TbAgCu4 (F-43m): calculated and measured properties

Lattice constant a
- expt.: 7.148 Å (AuBe5 type, powder, X-ray diffraction)
- calculated, DFT (PBEsol): 7.025 Å